Calculated properties

crystal; symmetry; case; theory; average volume per atom [Å3/atom]
Cd5OTe4; I-4m2; pressurized to 0.5 GPa; r2SCAN meta-GGA; 29.9
In4Ga3N6Sb; R3m; -; SevenNet-l3i5 (machine-learned potential); 16.2
In3N2Sb; P31m; -; DFT (PBEsol); 20.7
Ti8C2N3; C2/m; pressurized to 6 GPa; GFN1-xTB (tight binding); 11.2